DFT results

An isolated sheet of HfSeTe (P3m1, trigonal) (N = 2 layers) was studied in PBE+D3(BJ), where its mean nearest-neighbour distance equals 2.737 Å, its vertical height h between the lowest and highest atoms equals 9.774 Å and its avg. interlayer spacing equals 6.396 Å. Within DFT (PBE), a (001)-cut slab of SrS (approximately 12 Å thick, with Pb on the outermost Sr sites) is found to have a mean nearest-neighbour distance of 2.862 Å, a vertical height h between the lowest and highest atoms of 8.856 Å and a dNN between a substituted site and the rest of the film of 2.861 Å. Within DFT (PBEsol), the (11-20) InAlP2 surface (P3m1, trigonal) (film thickness 6.0 Å) is found to have a mean nearest-neighbour distance of 2.386 Å, a film thickness measured between the outermost atomic centers of 4.560 Å and a min. internuclear distance of 2.316 Å. the (0 0 1) Ba2BiSb2 surface (Immm, orthorhombic) (film thickness 5.0 Å) was studied in DFT (PBEsol), where its mean nearest-neighbour distance equals 3.306 Å, its film thickness measured between the outermost atomic centers equals 3.826 Å and its min. internuclear distance equals 3.203 Å.